| Formula | Space group | Case | Theory | Remark | Result |
|---|---|---|---|---|---|
| Ge7C | Amm2 | -1.6% biaxial strain in the (001) plane | GFN1-xTB (tight binding) | - | mean atomic volume 21.1 Å^3/atom |
| Ca2Cu2Sn intermetallic | #65 | on the lattice of Y2Cu2Sn | PBEsol | without LO-TO splitting | maximum zone-center phonon frequency (no LO-TO splitting) 213 cm-1 |
| scandium aluminum nitride (Sc2AlN3) | #164 | +0.8% biaxial strain in the (0001) plane | r2SCAN | - | mean atomic volume 10.5 Å^3/atom |
| Hf2NbSn intermetallic | #123 | - | PBEsol | - | D(E) averaged from about 0.2 eV below to about 0.2 eV above EF 0.682 states/eV per atom; mean Fermi speed 3.923 10⁵ m/s; VRH shear modulus G 54.80 GPa; isotropic Young's modulus in the Voigt–Reuss–Hill (VRH) scheme 143.9 GPa; C11 174.0 GPa; C12 121.8 GPa |
| TiIrMgAl intermetallic | #216 | - | TASK | - | calculated smallest direct gap 1.774 eV |
| AuPd2Sn intermetallic | #156 | on the lattice of AuAg2Sn | WC | - | calculated band-gap energy 0.00 eV |
| K2NbO3F | I4mm | - | r2SCAN+D3(BJ)-ATM | doubtful: it includes the strain energy of another functional's geometry | formation energy -2.85 eV per atom |
| magnesium cadmium selenide (MgCd3Se4) | #8 | - | PET-OMAD-S (machine-learned potential) | - | polycrystalline transverse sound velocity 1.610 km s⁻¹; Debye temperature from elastic constants 178.9 K |
| mercury cadmium selenide (Hg3CdSe4) | #160 | on the lattice of Hg3ZnSe4 | PBEsol | without LO-TO splitting | maximum zone-center phonon frequency (no LO-TO splitting) 199 cm-1 |
| CoPt intermetallic | #51 | - | PBEsol | without LO-TO splitting | maximum zone-center phonon frequency (no LO-TO splitting) 241 cm-1 |
| lithium oxide (Li2O) | #225 | - | DD-RSH-CAM | - | calculated smallest direct gap 9.189 eV |
| magnesium lanthanum tantalum oxide (Mg2LaTaO6) | #12 | - | MACE-MPA-0 (machine-learned potential) | - | VRH shear modulus G 46.17 GPa; isotropic Young's modulus in the Voigt–Reuss–Hill (VRH) scheme 123.4 GPa; νH 0.337; longitudinal sound speed in the polycrystalline material 5.806 km s⁻¹; polycrystalline transverse sound velocity 2.881 km s⁻¹; Debye temperature from elastic constants 400.7 K |
| titanite-type CaGe2O5 | C2/c | - | RS-DDH | - | calculated band-gap energy 5.65 eV |
| V4Pd intermetallic | #139 | - | PET-MAD-S 1.6 (machine-learned potential) | - | compression modulus 162 GPa |
| NbAlPbSrO6 | #216 | - | SevenNet-l3i5 (machine-learned potential) | - | formation energy -2.52 eV per atom |
| HgMg3SSe3 | #38 | - | LAK | - | formation energy -1.12 eV per atom |